DFT results

At the hybrid DFT (HSE06) level, BeHg₃S₂Se₂ (Fmm2) shows a maximum first-shell bond length around beryllium of 2.274 angstrom.
At the optB86b-vdW level, BaPtSn2Si (I4mm) shows a density of states within about 0.4 eV of the Fermi energy of 0.326 states/eV per atom and a mixing enthalpy with respect to I4mm BaPtSn₃ and I4mm BaPtSi₃ of 19.04 meV atom⁻¹.
According to evGW0@r2SCAN, TiGe₃O₈ (P4̄m2) has a calculated electronic band gap of 7.40 eV.
At the hybrid DFT (HSE06) level, KCd₂AlS₄ (I4̄2m) shows an average volume per atom of 25.1 A^3/atom.